Computed values

Cu4TiS4 (space group R3m)
functional: hybrid DFT (HSE06)
calculated bandgap: 1.64 eV

triclinic CuGa7Ti8O28 (space group P1)
functional: hybrid DFT (HSE06)
calculated bandgap: 2.20 eV

rhombohedral CaPt4P6 (space group R-3)
functional: hybrid DFT (HSE06)
calculated bandgap: 1.09 eV

hexagonal Ca26ZrC27Se9 (space group P-6m2)
functional: B3LYP
calculated bandgap: 1.56 eV

Mg2SeS (space group R-3m)
functional: evGW0
calculated bandgap: 3.99 eV

orthorhombic KBaCuTeO6 (space group Imm2)
functional: hybrid DFT (HSE06)
calculated bandgap: 1.72 eV

monoclinic RbAlSe2 (space group C2/c)
functional: hybrid DFT (HSE06)
calculated bandgap: 3.67 eV

BaSm2WON4 (space group I4/mcm)
functional: hybrid DFT (HSE06)
remark: 4f levels left out
calculated bandgap: 2.07 eV